ZnCd₂MgS₄(1 1 4) slab [#82] by r2SCAN+rVV10 -> E_surf 0.86 J m-2
Si₂Se(1 2 0) slab [#40] by r²SCAN -> E_surf 0.48 J m-2
CdCu₂SiTe₂S₂(0 0 1) slab [#42] by r2SCAN+rVV10 (remark: may be polar) -> E_surf 0.84 J m-2
In₂TeSe₄(1 2 1) slab [#87] by r2SCAN+rVV10 -> E_surf 0.43 J m-2
AgLaBa₂F₈(1 0 1) slab [#139] by r²SCAN -> E_surf 0.49 J m-2
NbRbTeO₆(1 2 1) slab [#74] by r²SCAN (remark: perhaps lowered by a distortion) -> E_surf 1.03 J m-2
Bi₃La₃O₁₁(1 1 1) slab [#201] by r²SCAN -> E_surf 0.41 J m-2
Pb₃CaSe₄(1 3 0) slab [#65] by r2SCAN+rVV10 -> E_surf 0.51 J m-2
Sc3Al [P63/mmc], (11-20) surface by r²SCAN -> E_surf 1.47 J m-2
NbMnLaCaO₆(0 1 1) slab [#7] by r2SCAN+U (remark: may be polar) -> E_surf 1.24 J m-2
SnMgCu₂Te₄(1 0 3) slab [#82] by r2SCAN+rVV10 -> E_surf 0.55 J m-2
Li₂KBO₃(0 1 0) slab [#62] by r2SCAN+rVV10 -> E_surf 0.56 J m-2
InSnTe2 [R-3m], (10-14) surface by r2SCAN+rVV10 -> E_surf 0.36 J m-2
Rb2TaF7 [Pmmn], (111) surface by r²SCAN -> E_surf 0.20 J m-2
As₂TeS₂(2 0 -1) slab [#12] by r2SCAN+rVV10 -> E_surf 0.31 J m-2
La2MgMnO6 [P21/c], (112) surface by r2SCAN+U -> E_surf 1.37 J m-2
boron subarsenide (B₆As), (20-25) surface plane by r²SCAN -> E_surf 2.95 J m-2
Zn₂CdMgSe₄(1 0 3) slab [#121] by r²SCAN -> E_surf 0.55 J m-2
AlBiTeO₆(0001) slab [#149] by r²SCAN (remark: may be polar) -> E_surf 2.36 J m-2
Be₄Te₃Se(3 3 1) slab [#215] by r2SCAN+rVV10 (remark: may be polar) -> E_surf 0.75 J m-2
Na₃SbS₃(1 1 0) slab [#198] by r2SCAN+rVV10 (remark: perhaps lowered by a distortion) -> E_surf 0.39 J m-2
SnMg₂GeN₄(2 1 0) slab [#31] by r²SCAN -> E_surf 1.74 J m-2
PdCd6 [Cmcm], (201) surface by r²SCAN (remark: perhaps lowered by a distortion) -> E_surf 0.77 J m-2
CaSb3 [P-1], (1-10) surface by r²SCAN -> E_surf 0.36 J m-2
Al₃Zr₅N(21-31) slab [#193] by r²SCAN -> E_surf 1.91 J m-2
VTi₅C₃(0 0 1) slab [#12] by r²SCAN -> E_surf 2.73 J m-2
Ga₂Cu₃Ca(2 2 1) slab [#65] by r²SCAN -> E_surf 1.17 J m-2
Hf₃Lu₄O₁₂(1 -2 0) slab [#2] by r²SCAN -> E_surf 1.20 J m-2
Mg4ZnIn3 [P4/mmm], (103) surface by r2SCAN+rVV10 -> E_surf 0.73 J m-2
ZnSiAsP(2 2 1) slab [#9] by r2SCAN+rVV10 -> E_surf 1.06 J m-2
Na2GeSe3 [P21/c], (11-1) surface by r²SCAN -> E_surf 0.29 J m-2
HgZnTe2 [P-4m2], (001) surface by r2SCAN+rVV10 -> E_surf 0.31 J m-2